compound, case, method, remark, result
AlI₃* dissociation to AlI₂* and I* on the Al/Sc-terminated Al₃Sc(111) surface at a preadsorbed N(CH₃)₂ coverage of 4.3 nm⁻², 1.16 nm² surface supercell, harmonic transition-state theory on RPBE//rev-vdW-DF2, "an adsorbed state may be short-lived; the layer rearranges into a higher form than its reference, and a lower one may exist; may be too fast, as any rise to the separated fragments isn't counted; the reactant is unbound in this method, so this means little", log10 of the forward rate coefficient in s⁻¹ at 200 °C 3.1; log10 of the forward rate coefficient in s⁻¹ at 300 °C 4.9; log10 of the forward rate coefficient in s⁻¹ at 400 °C 6.1
gas-phase dissociation CuCp(N2) → CuCp + N2, -, CCSD(T)//ωB97X-D3(BJ), not checked against measurements; some of this molecule's thresholds have a large triples correction, bond dissociation energy (BDE) at 0 K 1.24 eV
GaN, "complex formed by S incorporated on the N sublattice and Zn incorporated on the Ga sublattice, charge 0, Cs symmetry, local vibrational mode: the highest of 3, mainly a stretch of Ga-S, in a phonon gap", PBEsol at r²SCAN's lattice, "its lab check passed, but had no case like this", harmonic wavenumber 403 cm^-1
aqueous-phase Si–Cl bond cleavage by H2O in a Si(SiH₃)₃–Cl cluster representing silicon after halogen etching, "model with 4 extra explicit waters, reacting associatively in pure water", r²SCAN-D4/SMD//B3LYP-D4, this method missed its lab check, "free energy of activation ΔG_act (25 °C, max. rise from reactants or any prior minimum) 31.9 kJ mol⁻¹; log10 k (Eyring, per bond, k in s⁻¹, 25 °C, pure water) 7.2"
the gas-phase oxidative addition Rh(hfac)(CO)2 + CH3OH → RhH(CH3O)(hfac)(CO)2, hfac: hexafluoroacetylacetonate, ωB97M-V//ωB97X-D3(BJ), -, κ_Eck at 100 °C for the highest-lying TS 3; κ_Eck at 200 °C for the highest-lying TS 1.9; κ_Eck at 300 °C for the highest-lying TS 1.5; κ_Eck at 400 °C for the highest-lying TS 1.4
adsorbed NiCl on the Ni-terminated δ-phase Ni₂Si(100) slab (lattice parameters b < a < c) with a preadsorbed N(CH₃)₂ coverage of 3.8 nm⁻², 1.05 nm² surface supercell, rev-vdW-DF2, "this method missed its lab check on clean surfaces; the layer rearranges into a higher form than its reference, and a lower one may exist", formation energy referenced to solid Ni and gas-phase HCl and H₂ -1.21 eV; coverage-induced change in adsorption energy from the clean surface (positive if weaker) 0.14 eV
bare AlN(10-10), "ordered monolayer of the sulfonic acid C4H10O3S (R-SO3H → RSO3* + H*, R = butyl, H* on a surface anion), 3.24 molecules per nm², 1 per cell", BEEF-vdW on rev-vdW-DF2 geometries, not checked against measurements, SAM formation energy per molecule vs the unfunctionalized surface and gas-phase precursor (negative if exothermic) -4.93 eV
gas-phase reaction [Li(OMe)]2 → 2 Li(OMe), -, a collision-limit estimate on CCSD(T)//PBE0-D3(BJ), not checked against measurements, "log10(k∞,max/s⁻¹) at 400 °C -1.7"